At the RPBE//rev-vdW-DF2 level, the reaction Ni(tmeda)Cl2* + Al(CH3)2* → Ni(tmeda)Cl* + Al(CH3)2Cl* on Al-terminated Ni2Al3(10-11) (tmeda: tetramethylethylenediamine) (remark: this method puts whole depositions too far uphill) shows a reaction energy (each species adsorbed separately) of -0.69 eV. At the rev-vdW-DF2 level, the surface reaction C5H5* + O* → cyclo[CCHCHCHCH]* + OH* over Rh(100) (remark: not checked against measurements) shows a reaction energy (each species adsorbed separately) of 0.80 eV. According to optB88-vdW//rev-vdW-DF2, the dissociation of adsorbed SiH3CH3 into adsorbed CH3 and SiH3 on Ni/Si-terminated NiSi(010) (lattice parameters b < a < c) (remark: not checked against measurements; a pose with a barely broken bond is lower) has a reaction energy (each species adsorbed separately) of -0.50 eV. According to r2SCAN+rVV10//rev-vdW-DF2, the reaction CCHCHCO* → CCHCHC* + O* on Pt(111) (remark: not checked against measurements) has a reaction energy (each species adsorbed separately) of 0.42 eV. According to r2SCAN+rVV10//rev-vdW-DF2, the reaction SiH4* + Cl* → SiH3* + HCl* on Ni-terminated δ-Ni2Si(100) (axes b < a < c) precovered with 5.7 Cl per nm² (A = 1.05 nm²) (remark: not checked against measurements; an adsorbed state may be short-lived) has a reaction energy (each species adsorbed separately) of 0.40 eV. At the r2SCAN+rVV10//rev-vdW-DF2 level, the reaction AlH2(acac)* → AlH(acac)* + H* on Al/Ru-terminated RuAl(110) (acac: acetylacetonate) (remark: this method puts whole depositions too far uphill; the slab's lower magnetic state isn't used) shows a reaction energy (each species adsorbed separately) of 0.06 eV. At the r2SCAN+rVV10//rev-vdW-DF2 level, the reaction CHCHCCHCCH* → CHCHCCHCC* + H* on Ir(100) (remark: not checked against measurements) shows a reaction energy (each species adsorbed separately) of 0.07 eV. According to rev-vdW-DF2//r2SCAN+rVV10, the etch step (*Ge)(*GeH)2GeCl + Cl(g) → (*GeH)2GeCl2 + *Ge• (Cl• breaking the Ge-Ge back bond) on Ge(110) with one H bonded to every outermost Ge atom (cell area 1.36 nm²) (remark: not checked against measurements; without the halogen atom's spin-orbit coupling) has a reaction energy (from the separated reactants to the product) of -1.73 eV.